Calculated properties

3C-carborundum in F-43m, substitutional Ga impurity at the Si site, net charge -1 e / HSE06 (partly with r2SCAN force constants) + T-matrix (remark: not checked against measurements; the defect's scattering is probably a little low; a weak resonance can come from the cell's size) / resonant phonon-scattering frequency: 5.8 THz